## monoclinic SnSSe [C2/m], -1% axial strain in the [010] direction
PBE+D3(BJ) results
a-axis length: 13.49 Å
cell parameter along the b axis: 3.714 Å
lattice parameter c: 6.494 Å
mass per unit volume: 5.301 g cm⁻³
nearest-neighbor distance averaged over all atoms: 2.630 Å
shortest Se nearest-neighbour distance: 2.694 Å

## delta′-NbN [P6₃/mmc]
GGA-PBEsol results
a-axis length: 2.959 Å
lattice parameter c: 5.506 Å
mass per unit volume: 8.505 g cm⁻³
nearest-neighbor distance averaged over all atoms: 2.194 Å
measured: a = 2.968, c = 5.549 Å (δ', anti-NiAs type, 298 K); NbN (phase not stated): density 8.4 g/cm³ (298 K)

## trigonal NaCr₆Ag₂O₁₂ [P3̄]
PBE+U results
a-axis length: 9.282 Å
lattice parameter c: 3.032 Å

## Na5InSe2S2 [P21], +0.5% uniaxial strain along [001]
GGA-PBEsol results
a-axis length: 6.806 Å
cell parameter along the b axis: 9.070 Å
lattice parameter c: 7.937 Å
mass per unit volume: 3.063 g cm⁻³
nearest-neighbor distance averaged over all atoms: 2.662 Å
shortest Na nearest-neighbour distance: 2.716 Å